When a rutile VO₂(100) slab (P4₂/mnm, #136) (4.6 Å film) is calculated with GGA-PBEsol (remark: doubtful), the surface energy is 0.90 J/m².
We ran PET-OMAD-S (machine-learned potential) on a Be2 Cd2 Hg1 Te5(112̄0) slab (R3m, #160) (4.3 Å film) and found that its surface energy is 0.18 J/m².
We ran GGA-PBEsol on a Co1 Fe2 Mn1(110) slab (P4mm, #99) (7.9 Å film) and found that its surface energy is 2.96 J/m².
In experiments on ZrO2 (monoclinic, P21/c), the mean surface energy is 2.9 J/m² (surface enthalpy, hydrated surface, averaged over facets, calorimetry on nanoparticles). When a monoclinic ZrO₂(010) slab (P2₁/c, #14) (10.5 Å film) is calculated with SevenNet-l3i5 (machine-learned potential), the surface energy is 2.02 J/m².
When a C3 Ge4 Si1(112̄0) slab (P3m1, #156) (5.0 Å film) is calculated with PW91 (remark: doubtful: it includes the strain energy of another functional's geometry), the surface energy is 0.85 J/m².
When an Al4 Ta1 Ti1(010) slab (Amm2, #38) (7.8 Å film) is calculated with GGA-PBEsol, the surface energy is 1.96 J/m².
When a N2 O1 Si1 Ti1(010) slab (Cc, #9) (8.7 Å film) is calculated with GGA-PBEsol, the surface energy is 1.60 J/m².
When a Ce2 Ni1 Si3(112̄0) slab (P6̄m2, #187) (8.1 Å film) is calculated with GGA-PBEsol, the surface energy is 1.59 J/m².
We ran r²SCAN on a Cu1 P1 Si1 Zr1(100) slab (P4/nmm, #129) (7.1 Å film) (remark: doubtful: it includes the strain energy of another functional's geometry) and found that its surface energy is 1.91 J/m².
When a Fe1 La1 Si1(100) slab (P4/nmm, #129) (10.1 Å film) is calculated with GGA-PBEsol, the surface energy is 1.56 J/m².
When a Ni2 Ru1 Si6(101̄0) slab (P3̄m1, #164) (10.0 Å film) is calculated with GGA-PBEsol, the surface energy is 1.59 J/m².
When the (11-20) surface of TaSiC2 (R3m) (8.0 Å film) is calculated with GGA-PBEsol, the surface energy is 2.09 J/m².